Computed values

When Hf3TiN4 [Pm-3m] is calculated with DFT-r2SCAN, the lattice constant a is 4.460 Å, the density is 11.97 g/cm³, the mean distance to the nearest neighbour is 2.230 Å, the shortest distance from Hf to its first shell of neighbours is 2.230 Å and the longest distance from Hf to its first shell of neighbours is 2.230 Å.

We ran SevenNet-l3i5 (machine-learned potential) on Li2F3 [R-3c, no. 167] and found that its energy of formation is -2.3 eV/atom.

When InHgO [Cmme] is calculated with MS2, the density of states within about 0.4 eV of the Fermi level is 0.340 states/eV per atom.

We ran DFT-r2SCAN on LaV3O9 [P21/m] and found that its net moment is 0.0 μB/atom.

When ordered Sn0.5Ge0.5S0.5Te0.5 [R3m, no. 160] is calculated with rev-vdW-DF2, the volume is 26 Å³/atom.

We ran DFT-PBE on ReWS4 [P-6m2, no. 187] (remark: doubtful: it includes the strain energy of another functional's geometry) and found that its energy of formation is -0.5 eV/atom.

We ran PBE+D3(BJ) on In2SeS [P-6m2] and found that its calculated smallest direct gap is 0.453 eV.

When IrRuSi4 [R-3m, no. 166] ((0001) in-plane biaxial strain of +1%) is calculated with PET-MAD-S 1.6 (machine-learned potential) (remark: doubtful: it relaxed to a cell whose proportions differ from the given one's by over 8%), the energy relative to the unstrained cell is 2.392 meV/atom and the mean in-plane stress, positive in tension is 2.369 GPa.

We ran DFT-PBEsol on Pb4Te3Se [Pm-3m] (+2% uniaxial strain along [110]) and found that its volume is 32 Å³/atom.

We ran SevenNet-l3i5 (machine-learned potential) on molybdenum phosphide [P6_3/mmc, no. 194] ((0001) in-plane biaxial strain of +1%) and found that its energy relative to the unstrained cell is 0.931 meV/atom and its mean in-plane stress, positive in tension is 1.021 GPa.

When an ultrathin sheet of germanium disulfide (in-plane uniaxial ε = +3%, ⊥ shortest lattice translation) is calculated with DFT-r2SCAN, the energy relative to the unstrained cell is 9.259 meV/atom and the uniaxial stress, positive in tension is 2.391 N/m.

We ran SevenNet-0 (machine-learned potential) on Hf2LaKO6 [P4/mmm, no. 123] and found that its shear modulus (Hill average) is 87.63 GPa, its Young's modulus (Hill average) is 224.1 GPa, its elastic constant C11 is 306.8 GPa, its elastic constant C12 is 78.63 GPa, its elastic constant C13 is 102.4 GPa and its elastic constant C33 is 340.8 GPa.

We ran DFT-PBE on AuHf2 [I4/mmm, no. 139] (remark: without LO-TO splitting) and found that its top optical phonon is 161 cm-1.

We ran PBE+D3(BJ) on WSSe [P-3m1] (+3% biaxial strain in the (0001) plane) and found that its lowest optical phonon at the zone centre (negative if imaginary) is 25.11 cm⁻¹, its mean electronic relative permittivity is 12.76 and its long-wavelength refractive index (mean over directions) is 3.572.

When ordered Cd0.5Zn0.5S0.5Se0.5 [P3m1, no. 156] ((11-20) in-plane biaxial strain of +3%) is calculated with GLLB-SC, the mean electron mass is 0.13 m_e.

When BiFeO3 (perovskite) is measured, the saturation moment per atom is 0.01 μB (in a saturating field, 5 K, weak ferromagnetism of canted antiferromagnet, epitaxial film, SQUID magnetometry). When rhombohedral bismuth ferrite (+3% [0001] uniaxial strain, lateral dimensions fixed) is calculated with DFT (LDA) (remark: not the ground state), the net moment is 0.9 μB/atom.